Calculated properties

Crystal; Case; Functional; Remark; Binding energy of occupied level 1, counted from the highest, with levels of like energy grouped [eV]; Binding energy of occupied level 2, counted from the highest, with levels of like energy grouped [eV]; Binding energy of occupied level 3, counted from the highest, with levels of like energy grouped [eV]; Binding energy of occupied level 4, counted from the highest, with levels of like energy grouped [eV]; Binding energy of occupied level 5, counted from the highest, with levels of like energy grouped [eV]; Binding energy of occupied level 6, counted from the highest, with levels of like energy grouped [eV]
gaseous LaS; name: lanthanum monosulfide; G0W0@ωB97X-D3(BJ)//ωB97X-D3(BJ); not checked against measurements; 5.8; 8.3; 8.4; 17.7; 26.0; 26.2
gaseous Ti(OMe)4(NHMe2); name: (dimethylamine)tetramethoxotitanium; G0W0@ωB97X-D3(BJ)//ωB97X-D3(BJ); not checked against measurements; 9.5; 9.8; 10.1; 10.4; 10.7; 11.0
gaseous CF3CH2CHF2; name: 1,1,1,3,3-pentafluoropropane; G0W0@ωB97X-D3(BJ)//ωB97X-D3(BJ); -; 13.4; 14.4; 15.3; 15.6; 15.6; 16.1
gaseous IrO2I2; name: diiododioxoiridium; G0W0@ωB97X-D3(BJ)//ωB97X-D3(BJ); not checked against measurements; 9.2; 9.6; 9.9; 10.2; 10.5; 10.8